| Crystal | Symmetry | Functional | Remark | Stiffness matrix element C44 [GPa] | ν_H | Polycrystalline P-wave velocity [km/s] | Polycrystalline shear wave velocity [km/s] | Elastic Debye temperature θ_D [K] |
|---|---|---|---|---|---|---|---|---|
| rhombohedral LiLaTe2 | #166 | MACE-MPA-0+D3(BJ) (machine-learned potential) | - | 19.44 | 0.264 | 3.364 | 1.906 | 203.2 |
| trigonal Li2C2N2TeSe | #156 | MACE-MPA-0 (machine-learned potential) | - | 4.75 | 0.353 | 3.510 | 1.675 | 190.0 |
| ZrPt6Al | P4/mmm | EAM (force field) | - | 35.81 | 0.425 | 3.685 | 1.327 | 177.7 |
| tetragonal FeNiCu2 | #99 | EAM (force field) | - | 83.77 | 0.333 | 4.897 | 2.448 | 360.9 |
| AlB2 | P6/mmm | MACE-MPA-0 (machine-learned potential) | - | 29.89 | 0.369 | 10.30 | 4.696 | 775.3 |
| tetragonal AgIn3As2Te2 | #115 | PET-OMat-S (machine-learned potential) | - | 24.19 | 0.308 | 3.450 | 1.816 | 189.9 |
| tetragonal Sc4Sb2PSe | #123 | PET-OMat-S (machine-learned potential) | - | 28.53 | 0.260 | 5.195 | 2.958 | 345.5 |
| Mg2Cd2ZnS5 | R3m | MACE-MPA-0 (machine-learned potential) | - | 28.10 | 0.343 | 4.891 | 2.390 | 300.5 |
| RuCu3Al6 | P3m1 | PET-OMat-S (machine-learned potential) | - | 59.76 | 0.267 | 6.266 | 3.533 | 473.0 |
| tetragonal Ba2GaO3Br | #129 | DFT (PBEsol) | doubtful: the cell is unstable against strain in DFT | 27.50 | 0.223 | 3.700 | 2.210 | 276.2 |
| hexagonal Hf6Bi2P | #189 | MACE-MPA-0 (machine-learned potential) | - | 89.83 | 0.294 | 4.072 | 2.199 | 264.1 |
| tetragonal Mg3BN3 | #123 | PET-OMat-S (machine-learned potential) | - | 33.74 | 0.291 | 8.173 | 4.433 | 664.0 |